DFT results

1. C12H12N2S2 (space group P21): r²SCAN+rVV10 hole effective mass along [010] 2.9 mₑ, m$_h$ at 14° to the (001) plane normal 3.4 mₑ, hole mass 14° off the a-axis 8.2 mₑ
2. MnNa$_2$P$_2$O$_7$ (space group P$\bar{1}$, no. 2): r²SCAN+U hole effective mass m$_h$* at 9° from [010] 34 mₑ
3. Al$_3$LiK$_2$F$_{12}$ (space group R$\bar{3}$m, no. 166): r2SCAN m$_h$* (ab plane) 12 mₑ, effective hole mass along the crystallographic c axis 4.5 mₑ
4. NpLi$_2$S$_3$ (space group C2/m, no. 12): r2SCAN m$_h$ at 2° to the (001) plane normal 8.2 mₑ, hole mass 2° off the a-axis 13 mₑ, hole effective mass along [010] 18 mₑ
5. VLiO$_2$F$_2$ (space group P2$_1$/m, no. 11): r2SCAN hole effective mass along [010] 0.75 mₑ, m$_h$ at 14° to the (001) plane normal 11 mₑ, hole mass 14° off the a-axis 44 mₑ
6. Cs2CdNp2Se6 (space group C2/m): r²SCAN+rVV10 hole mass along the a-axis 1.2 mₑ, hole effective mass along [010] 11 mₑ, m$_h$* (⊥ ab plane) 27 mₑ
7. AuAgF$_5$ (space group C2/c, no. 15): r²SCAN+rVV10 hole effective mass at 5° from [101] 2.5 mₑ, hole effective mass along [010] 5.3 mₑ, hole effective mass at 16° from [10$\bar{1}$] 10 mₑ
8. SmOI (space group P4/nmm): r²SCAN+rVV10 m$_h$* (ab plane) 0.62 mₑ, effective hole mass along the crystallographic c axis 1.8 mₑ
9. Sn$_3$In$_2$S$_7$ (space group P2$_1$/m, no. 11): r2SCAN hole effective mass at 8° from [101] 0.64 mₑ, hole effective mass along [010] 0.78 mₑ, hole effective mass at 16° from [10$\bar{1}$] 3.1 mₑ
10. InZn$_2$AgTe$_4$ (space group I$\bar{4}$2m, no. 121): r²SCAN+rVV10 m$_h$* (ab plane) 0.46 mₑ, effective hole mass along the crystallographic c axis 0.54 mₑ
11. CuBiO$_3$ (space group P2$_1$/c, no. 14): r2SCAN m$_h$* (2° from a*) 0.85 mₑ, hole effective mass at 2° from the c axis 2.4 mₑ, hole effective mass along [010] 3.4 mₑ
12. CoHPO3·H2O (space group Pca21): r²SCAN+U+rVV10 effective hole mass along the crystallographic c axis 4.1 mₑ, hole mass along the a-axis 4.7 mₑ
13. C9H7FO2S (space group P-1): r²SCAN+rVV10 hole effective mass at 18° from [10$\bar{1}$] 2.9 mₑ, hole effective mass m$_h$* at 11° from [010] 5.0 mₑ, hole effective mass at 13° from [111] 20 mₑ
14. AgRhCl4 (space group C2/m): r²SCAN+rVV10 hole effective mass along [010] 1.0 mₑ, hole effective mass at 2° from the c axis 1.3 mₑ, m$_h$* (2° from a*) 12 mₑ
15. Tl2CdGeTe4 (space group I-42m): r²SCAN+rVV10 m$_h$* (ab plane) 0.33 mₑ, effective hole mass along the crystallographic c axis 1.9 mₑ
16. Cu$_2$Y$_2$O$_5$ (space group C2/m, no. 12): r2SCAN hole effective mass along [010] 0.38 mₑ, m$_h$ at 17° to the (001) plane normal 4.0 mₑ, hole mass 17° off the a-axis 28 mₑ
17. V$_2$Ba$_5$O$_4$S$_8$ (space group Cmce, no. 64): r2SCAN hole mass along the a-axis 1.7 mₑ, effective hole mass along the crystallographic c axis 1.9 mₑ
18. freieslebenite PbAgSbS$_3$: r2SCAN m$_h$* (19° from a*) 0.53 mₑ, hole effective mass along [010] 1.7 mₑ, hole effective mass at 19° from the c axis 3.5 mₑ
19. C$_5$H$_2$F$_2$N$_2$O$_3$ (space group P2$_1$/c, no. 14): r²SCAN+rVV10 hole effective mass along a* 4.0 mₑ, hole effective mass along [010] 4.0 mₑ, effective hole mass along the crystallographic c axis 7.5 mₑ
20. TaInBa$_2$S$_6$ (space group P2$_1$/c, no. 14): r²SCAN+rVV10 hole effective mass along [010] 1.6 mₑ, hole effective mass at 14° from the c axis 1.9 mₑ, m$_h$* (14° from a*) 3.1 mₑ
21. IrSrIO$_6$ (space group P312, no. 149): r2SCAN m$_h$* (ab plane) 4.9 mₑ, effective hole mass along the crystallographic c axis 10 mₑ
22. C$_8$H$_7$EuO$_9$S (space group P$\bar{1}$, no. 2): r²SCAN+rVV10 hole effective mass at 6° from the c axis 10 mₑ, hole effective mass at 26° from [110] 38 mₑ
23. Sr4Nb2O9 (space group P1): r2SCAN hole mass along the a-axis 1.7 mₑ, hole mass 7° off the (010) normal 19 mₑ
24. MgBaSi (space group Pnma, no. 62): r2SCAN effective hole mass along the crystallographic c axis 0.31 mₑ, hole effective mass along [010] 0.41 mₑ, hole mass along the a-axis 0.46 mₑ
25. KH$_4$F$_5$ (space group I4$_1$/a, no. 88): r2SCAN m$_h$* (ab plane) 32 mₑ, effective hole mass along the crystallographic c axis 31 mₑ
26. AlTlBr$_4$ (space group P2/c, no. 13): r²SCAN+rVV10 hole effective mass at 18° from [101] 2.0 mₑ, hole effective mass along [010] 4.0 mₑ, hole effective mass at 6° from [10$\bar{1}$] 13 mₑ
27. Ba2CePoO6 (space group R-3): r2SCAN m$_h$* (ab plane) 1.1 mₑ, effective hole mass along the crystallographic c axis 0.93 mₑ
28. OsO4 (space group I-42m): r²SCAN+rVV10 m$_h$* (ab plane) 5.3 mₑ, effective hole mass along the crystallographic c axis 16 mₑ
29. C$_{24}$H$_{26}$Cd$_2$N$_4$O$_{10}$ (space group P$\bar{1}$, no. 2): r²SCAN+rVV10 effective hole mass m$_h$ parallel to [01$\bar{1}$] 22 mₑ
30. Rb$_6$O$_2$Se (space group P31m, no. 157): r²SCAN+rVV10 m$_h$* (ab plane) 18 mₑ, effective hole mass along the crystallographic c axis 19 mₑ
31. HfTiCl6 (space group P-31c): r²SCAN+U+rVV10 m$_h$* (ab plane) 16 mₑ
32. AlScO$_3$ perovskite (space group Pnma, no. 62): r2SCAN hole effective mass along [010] 0.73 mₑ, hole mass along the a-axis 3.6 mₑ, effective hole mass along the crystallographic c axis 4.5 mₑ